Calculated properties

compound & symmetry & case & functional & ionisation energy [eV] \\
\hline
trigonal calcium carbonate(10$\bar{1}$2) slab & P321 & top layer O, then CaCO, from the bulk band edges & HSE & 7.5 \\